According to LDA, a neutral vacancy on the S sublattice in a sheet of ZrS₂ (36-atom supercell at -0.75% equibiaxial in-plane strain, sulfur-rich environment) (remark: doubtful: it includes the strain energy of another functional's geometry) has a formation energy of 2.98 eV.
According to LDA, a (101̄1)-oriented surface of corundum-type In₂O₃ [R3̄c] (9.2 Å thin film) (remark: doubtful: it includes the strain energy of another functional's geometry) has a surface energy of 1.70 J/m².
According to HSE06@PBE, a (001)-oriented surface of GeO₂ [Pa3̄] (4.8 Å thin film) has a calculated smallest direct gap of 2.570 eV. As measured, bulk GeO2 (rutile, P42/mnm) has a band gap of 4.68 eV.
At the BLYP level, the (11-20) surface of CuNiSeTe [R3m] (3.7 Å film) (remark: doubtful: it includes the strain energy of another functional's geometry) shows a surface energy of 0.00 J/m².
At the PET-OMat-S (machine-learned potential) level, ordered In₀.₈Al₀.₂As [Cm] shows a lowest optical phonon at the zone centre (negative if imaginary) of 49.22 cm⁻¹.
According to GGA-PBEsol, a (112̄0)-oriented surface of PbSiC₂ [R3m] (8.5 Å thin film) has a mean distance to the nearest neighbour of 1.947 Å, a distance between the film's outermost nuclei of 8.018 Å and a shortest distance between two atoms of 1.788 Å.
According to rev-vdW-DF2, the neutral vacancy in 3R graphite (C) (simulation box of 32 atoms) (remark: doubtful: the moment doesn't fit the electron count, so bands are partly filled on this k-mesh) has a net spin moment of the cell of 0.791 μB and a largest spin moment on one atom of 0.126 μB.
According to PET-MAD-S 1.6 (machine-learned potential), ordered Sc₀.₇₅Al₀.₂₅N [P2₁/m] has a volume of 10.5 Å³ per atom.